According to DFT-PBEsol, Cs3Au2Cl2Br3 (space group I4/mmm) (remark: doubtful) has a hole mass (harmonic mean over directions) of 1.887 m_e.
According to PET-OMat-S (machine-learned potential), ilmenite-type zinc metagermanate ((11-20) biaxial strain, ε = +3%) has an energy relative to the unstrained cell of 7.138 meV/atom and a mean in-plane stress, positive in tension of 1.947 GPa.